[r2SCAN+U] Ba2NiTeO6 in R-3m: maximum local magnetic moment = 1.68 μB, μ_0M_s = 0.00 T, energetic preference for ferromagnetism over the lowest-lying alternative ordering = -13 meV per magnetic atom
[r²SCAN] W2MoReB4 in Pmm2: volume per atom = 10.2 Å³/atom